First-principles data

Task: estimate the GGA-PBEsol result for Pt4AgNi2 (Imm2).
Answer: volume 14.1 Å³ per atom

Q: What does GGA-PBEsol give for Ru2Ni (Pnma)?
A: The calculated band gap is 0.00 eV.